DFT results

compound	case	method	remark	trap energy ET − EV for the +1/0 transition, referenced to the Si valence band [eV]	trap energy ET − EV for the 0/-1 transition, referenced to the Si valence band [eV]
N on Si's site near the interface of SiO2 on Si(001) (model 2)	8.3 Å into the Si from interface 1	r²SCAN	one site in one model; the same calculation in HSE06 missed its lab check	0.08	0.67